First-principles data

(100)-oriented BaLa₂NiO₅ surface (Immm), BaLa₂NiO₅ termination above BaLa₂NiO₅
functional: r2SCAN+U
E_surf: 1.10 J m-2

cubic Sc2O3 (Ia-3), Al on Sc's site next to a vacancy of Sc
functional: HSE06
remark: the host may rearrange around Al_Sc–v_Sc(+2); the host may rearrange around Al_Sc–v_Sc(+1)
(+2/+1) CTL above the VBM: 0.72 eV
(+2/+1) CTL below the CBM: 4.98 eV

(131)-oriented TmNiGe₂ surface (Cmcm), Ni termination above Ge
functional: r2SCAN
E_surf: 1.03 J m-2

SrB₂S₄ (P2₁/c), fluorine on the sulfur site (F_S), 4e Wyckoff site, (x, y, z) = (0.27, 0.01, 0.86)
functional: HSE06
(+1/-1) CTL above the VBM: 2.09 eV
(+1/-1) CTL below the CBM: 1.73 eV